First-principles data

Q: What does HSE06 give for zirconium-site strontium neighboring zirconium-site tantalum in monoclinic zirconia in #14 (charge 0, spin 1/2, about C1 symmetry, nucleus: Zr with 7 O at 2.04 to 2.24 Å, 3.13 Å from the atom with the most spin) (remark: this charge is never the stable one; the isotropic part is numerically unsure by about 3 MHz; the isotropic part lacks core polarization)?
A: The smallest-magnitude principal value of the ⁹¹Zr hyperfine tensor is 4.13 MHz, the A(⁹¹Zr) principal value (middle in magnitude) is 4.16 MHz and the A(⁹¹Zr) principal value (largest in magnitude) is 4.69 MHz.

Task: estimate the PBE0-D3(BJ)//ωB97X-D3(BJ) result for the product complex of the gas-phase ligand exchange Pt(CH3)2(cod) + BCl3 → Pt(CH3)(cod)Cl + BCl2CH3 (singlet; cod: 1,5-cyclooctadiene) (remark: not checked against measurements).
Answer: enthalpy at 298 K with respect to the infinitely separated reactants -88.9 kJ mol⁻¹

Task: estimate the r2SCAN result for aluminum-site rhenium in indium aluminum nitride InAl<sub>7</sub>N<sub>8</sub> in #8 (chemically ordered alloy, 4b site, 4 N neighbors, mean bond length 1.90 Å).
Answer: Bader charge on Re for defect charge state q = +4 2.40 e, Bader charge on Re for defect charge state q = +3 2.18 e, Bader charge on Re for defect charge state q = +2 1.95 e, Bader charge on Re for defect charge state q = +1 1.61 e, Bader charge on Re for defect charge state q = 0 1.24 e and Bader charge on Re for defect charge state q = -1 0.91 e

Q: What does ωB97M-V/SMD//B3LYP-D4 give for the aqueous cleavage of the In-N bond of In(OH)2(H2O)-NHIn(OH)2(H2O) (a cluster model of InN) by water (3 further explicit waters, in pure water, hydrolysis) (remark: this method missed its lab check; the change with temperature is unreliable; the metal has fewer neighbors than in many solids, so may react far more easily than its film; the metal may hold too few waters; ωB97M-V's barriers on metals are below measured ones; forms with a further bridge, which can be much lower, were left out)?
A: The Gibbs energy of activation at 80 °C taken as the largest increase from the reactants or any preceding minimum is 57.6 kJ mol⁻¹, the lg(k/s⁻¹) per bond from Eyring theory in pure H2O at 80 °C is 4.4 and the Gibbs energy of activation at 160 °C taken as the largest increase from the reactants or any preceding minimum is 59.6 kJ mol⁻¹.

Task: estimate the binary-encounter-Bethe (BEB) theory on G0W0 levels//ωB97X-D3(BJ) result for gaseous SnMe3(SiH3) (name: trimethyl(silyl)tin) (remark: not checked against measurements).
Answer: k<sub>iz</sub> (Maxwellian, T<sub>e</sub> = 2 eV) 5.8e-16 m³/s, k<sub>iz</sub> (Maxwellian, T<sub>e</sub> = 3 eV) 4.7e-15 m³/s, k<sub>iz</sub> (Maxwellian, T<sub>e</sub> = 5 eV) 3e-14 m³/s and k<sub>iz</sub> (Maxwellian, T<sub>e</sub> = 10 eV) 1.5e-13 m³/s

Q: What does HSE06 on r²SCAN geometries give for an O atom (bonded to 1 In, 1 Ga and 1 Zn; 2.66 Å from the defect) at an O vacancy with one H 2.4 Å away (charge -1; as H on metal; the missing O was bonded to 2 Ga and 1 Zn; the metals nearest to the vacant site are Zn at 1.4 Å, Ga at 1.4 Å, Ga at 2.0 Å, Zn at 3.4 Å and Zn at 3.7 Å) in a-InGaZnO<sub>4</sub> model prepared by cooling at 3 K/ps (remark: such values missed their lab check; a learned potential made the glass; it may ionize in a larger cell; metals trap two of the electrons, and in HSE06 such forms are almost never as stable as charge +1)?
A: The ¹⁷O C_Q is 5.45 MHz.

Task: estimate the r2SCAN result for Bi on Y's site in cubic Y2O3 in Ia-3 (on the Y site with 6 O neighbours at a mean 2.28 Å, net spin 0 μB at charge 0 and 1 μB at charge -1) (remark: one charge is never the lowest (negative U)).
Answer: configuration-coordinate difference ΔQ between the q = 0 and q = -1 equilibrium geometries 4.68 amu^½ Å and ΔR<sub>max</sub> between charge states 0 and -1 0.29 Å

Task: estimate the HSE06 result for calcium-site gold in alpha-calcium fluoride (remark: a further charge may be stable).
Answer: lowest stable net charge -3 e